Computed values

| Crystal | Space group | System | Method | Remark | Result | experiment |
|---|---|---|---|---|---|---|
| SrMgZnSb<sub>2</sub> | P3m1, trigonal | - | r²SCAN | - | compression modulus 44 GPa | - |
| monoclinic WO<sub>3</sub> | P2<sub>1</sub>/c, monoclinic | (100) surface plane | r²SCAN | - | specific surface energy 0.94 J m-2 | - |
| HBO<sub>2</sub> | Cc, monoclinic | (010) surface plane | r²SCAN | - | valence band maximum below the vacuum level 7.73 eV | - |
| Mg9Ni8O18 | P321 | - | r²SCAN+U | - | shear modulus of elasticity 111 GPa; Young's modulus E 276 GPa | - |
| 1T-TiTe<sub>2</sub> | - | - | the Boltzmann equation for a metal (on r²SCAN's electron-phonon coupling, with PBEsol's spin-orbit correction) | relaxed again to a volume 9% larger than its try's | electron MFP at room temperature (r²SCAN, incl. SOC correction if any) 3.9 nm; r2SCAN electron-phonon resistivity at room temperature, SOC-corrected where applicable 96.77 micro-ohm cm | - |
| BaAg<sub>2</sub>SnSe<sub>4</sub> | I222, orthorhombic | - | r²SCAN | - | ΔH<sub>f</sub> -0.88 eV atom⁻¹ | - |
| Bi<sub>2</sub>Hg<sub>3</sub>TaF<sub>12</sub> | P-1, triclinic | - | a learned potential, on a structure that the potential relaxed and DFT didn't | - | MLIP-relaxed volume (no DFT relaxation) 17.44 A^3/atom; MLIP formation energy (MLIP-relaxed structure, no DFT relaxation) -2.275 eV atom⁻¹; MLIP energy above competing phases (MLIP-relaxed structure, no DFT relaxation) 62 meV/atom | - |
| HfRuSi | P-62m, hexagonal | - | r²SCAN | - | compression modulus 214 GPa | - |
| CoNiSi<sub>4</sub> | P4/mmm, tetragonal | - | GGA-PBEsol | - | V/N 12.6 A^3/atom | - |
| Be5Ga2N2S5 | R3m | - | HSE06 with spin-orbit coupling where it matters, at 300 K | - | density of states effective mass for electrons m<sub>de</sub> with the HSE06 hybrid functional 0.45 m_e | - |
| Sc<sub>3</sub>Hf<sub>4</sub>Ir<sub>4</sub>Pt<sub>3</sub>Sb<sub>7</sub> | R3m, rhombohedral | - | Meep, on r²SCAN with the gap of HSE06 | - | wire-grid PER at 365 nm 57.7 dB; pass-axis transmittance of the wire grid at 365 nm 57 % | - |
| BeTe | F-43m, cubic | - | r²SCAN | - | V/N 22.8 A^3/atom | - |
| ScPtAl | Cmcm, orthorhombic | - | r²SCAN | - | r2SCAN electron-phonon resistivity at room temperature in the lowest-resistivity direction 22.14 micro-ohm cm; resistivity anisotropy ρ<sub>max</sub>/ρ<sub>min</sub> (r2SCAN) 1.65; ρ<sub>ph</sub>(77 K) from Ziman's formula with r2SCAN 4.47 micro-ohm cm; temperature coefficient of resistivity (TCR) due to electron-phonon scattering at room temperature, calculated with r2SCAN 0.365 % per K; Drude relaxation time at room temperature (r2SCAN) 9.6 fs; r2SCAN plasma frequency 4.25 eV | - |
| CaMgSi<sub>4</sub> | Immm, orthorhombic | - | r²SCAN | - | ΔH<sub>f</sub> -0.10 eV atom⁻¹ | - |
| VTc<sub>2</sub>Si | P4/mmm, tetragonal | spin-orbit: if heavy | r²SCAN | - | logarithmic moment ω<sub>log</sub> of the Eliashberg spectral function at the r2SCAN level, after any spin-orbit correction 22.4 meV; intrinsic London penetration depth from r²SCAN, with any correction for spin-orbit coupling 47 nm; r2SCAN superconducting coherence length in the clean limit, including any spin-orbit correction 301 nm; relative width of the superconducting gap distribution on the Fermi surface in r2SCAN, with any spin-orbit coupling correction 45 %; product λ⟨ω²⟩ of EPC constant and mean square phonon frequency in r2SCAN, with any SOC correction 300 meV² | - |
| C40 CrSi<sub>2</sub> | - | - | r²SCAN | - | theoretical density 5.17 g cm⁻³; energy relative to competing phases 21 meV/atom; cohesive energy per atom 4.52 eV atom⁻¹ | density = 4910 kg/m³ (C40) |